DFT results

ZrSi2 (Cmcm, No. 63), He_i migration, at the highest saddle for diffusion along [001], He next to 2 Zr and 4 Si by r²SCAN → vibrational energy ħω of He in the fixed host (lower of two modes across the path) 75 meV, vibrational energy ħω of He in the fixed host (higher of two modes across the path) 91 meV
TaC (Fm-3m, No. 225), He_i migration, at the highest saddle for diffusion in three dimensions, He next to 2 C and 2 Ta by r²SCAN → vibrational energy ħω of He in the fixed host (lower of two modes across the path) 78 meV, vibrational energy ħω of He in the fixed host (higher of two modes across the path) 131 meV
TiAl (P4/mmm), interstitial He, another low site, He next to 2 Ti and 2 Al, 1.57 Å from the nearest ideal Ti site by r²SCAN (remark: run without spin, though r2SCAN would give the crystal moments) → vibrational energy ħω of He in the fixed host (lowest of three modes) 54 meV, vibrational energy ħω of He in the fixed host (middle of three modes) 69 meV, vibrational energy ħω of He in the fixed host (highest of three modes) 98 meV